First-principles data

Compound  Case  Functional  Remark  Result
fluorine-passivated α-Al2O3(0001) with 10.2 fluorine atoms per nm²  ligand transfer F* + SiCl(CH3)3 → Cl* + SiF(CH3)3, which hands Cl to a top Al atom (originally bonded to 2 O and 2 F), lateral cell area of 1.37 nm²  rev-vdW-DF2//r2SCAN+rVV10  r2SCAN+rVV10 missed its lab check on barriers; a more strongly bound state lies off this path; the starting site has a lower form  largest cumulative energy rise from any state to a later one on the reaction and desorption pathway 0.73 eV
Ge(110):H (1 H per top Ge)  etch step (*Ge)(*GeH)2Ge• + FNO(g) → (*Ge)(*GeH)2GeF + NO(g) (the dangling bond taking F from FNO), periodic slab with a lateral area of 1.36 nm²  RPBE//r2SCAN+rVV10  r2SCAN+rVV10 missed its lab check on barriers; a lower path may exist; no saddle was found; semilocal DFT tends to lower or remove radicals' barriers  max(E_later − E_earlier) over all pairs of states on the reaction pathway, desorption included 0.00 eV
inward diffusion of N at the Si/Ti-terminated C54-TiSi2(131) surface  axes a < b < c, 1.4 N atoms/nm², from its most stable site on the surface to that up to 2.15 Å deep  RPBE on rescaled rev-vdW-DF2 geometries  not checked against measurements  zero-point-exclusive overall barrier height 1.50 eV
outward diffusion of O at the Si/Ti-terminated Ti5Si3(0001) surface  2.1 O atoms/nm², from its most stable site 2.15 to 4.3 Å deep to that up to 2.15 Å deep  BEEF-vdW on rescaled rev-vdW-DF2 geometries  not checked against measurements  zero-point-exclusive overall barrier height 2.66 eV